Simulation summary

DFT (LDA) run on Sc2AlIn3N6 in P2/m (remark: doubtful: it includes the strain energy of another functional's geometry) finished: enthalpy of mixing ΔH_mix from the P2/m end members ScInN2 and AlInN2 = 17.93 meV atom⁻¹
DFT-PBEsol run on ScAl2In3N6 in P2/m (remark: doubtful: the cell and its end members may not have kept one structure) finished: enthalpy of mixing ΔH_mix from the P2/m end members ScInN2 and AlInN2 = 41.58 meV atom⁻¹